1. Cd4Te3Se (Pmm2), electrons: HSE06 + SOC thermopower S with 1e+18 carriers/cm³ at 300 K -205 μV/K, thermopower S with 1e+19 carriers/cm³ at 300 K -68 μV/K
2. α-ZnSO₄, CB electrons: r2SCAN + SOC thermopower S with 1e+18 carriers/cm³ at 300 K -397 μV/K, thermopower S with 1e+19 carriers/cm³ at 300 K -207 μV/K, thermopower S with 1e+20 carriers/cm³ at 300 K -65 μV/K